Simulation summary

- Au₄AgIn [C2/m]: r2SCAN min. Ag–1NN distance 2.907 Å, d_max from Ag to its first coordination shell 3.020 Å